Compound, Space group, Theory, Remark, Highest zone-center phonon frequency [cm⁻¹]
InZnPtBa, R3m, MACE-MPA-0 (machine-learned potential), without LO-TO splitting, 172
Ba3Lu2O6, I4/mmm, GGA-PBEsol, without LO-TO splitting, 578
AgAu4Ni, P4/mmm, MACE-MPA-0 (machine-learned potential), without LO-TO splitting, 178
In3Rh2, P-3m1, PET-OMAD-S (machine-learned potential), without LO-TO splitting, 203